DFT results

Calculations on the gas-phase reaction Mo2Br8 → 2 MoBr4 with r2SCAN+rVV10//PBE0-D3(BJ) (remark: not checked against measurements; a ground state's spin is unsure) yield a ΔH_diss at 298 K of 38.2 kJ mol⁻¹. Calculations on the gas-phase reaction [SiCl2]2 → 2 SiCl2 with CCSD(T)//PBE0-D3(BJ) (remark: not checked against measurements) yield a dissociation enthalpy ΔH at 298 K of 89.0 kJ mol⁻¹. Calculations on the gas-phase reaction [Ba(NMe2)2]2 → 2 Ba(NMe2)2 with PBE0-D3(BJ) (remark: not checked against measurements) yield a dissociation enthalpy ΔH at 298 K of 204.1 kJ mol⁻¹ and a reaction entropy ΔS_r (298 K, 1 bar) of 197 J/(mol K). With RPBE//PBE0-D3(BJ), we obtain for the gas-phase reaction Co2(CO)8 → 2 Co(CO)4 (remark: not checked against measurements) a ΔH_diss at 298 K of 70.5 kJ mol⁻¹. With ωB97M-V//PBE0-D3(BJ), we obtain for the gas-phase reaction [LiBr]2 → 2 LiBr a dissociation enthalpy ΔH at 298 K of 198.0 kJ mol⁻¹, a ΔG_rxn at 298 K and 1 bar of 158 kJ mol⁻¹, a ΔG_rxn at 500 K and 1 bar of 132 kJ mol⁻¹ and a ΔG_rxn at 700 K and 1 bar of 105 kJ mol⁻¹. Calculations on the gas-phase reaction [ZrH4]2 → 2 ZrH4 with ωB97M(2)//PBE0-D3(BJ) (remark: not checked against measurements) yield a dissociation enthalpy ΔH at 298 K of 183.8 kJ mol⁻¹. Calculations on the gas-phase reaction [CaH2]2 → 2 CaH2 with CCSD(T)//PBE0-D3(BJ) (remark: not checked against measurements) yield a dissociation enthalpy ΔH at 298 K of 223.5 kJ mol⁻¹. With ωB97M(2)//PBE0-D3(BJ), we obtain for the gas-phase reaction [GaCl2(SH)]2 → 2 GaCl2(SH) (remark: not checked against measurements) a dissociation enthalpy ΔH at 298 K of 122.9 kJ mol⁻¹.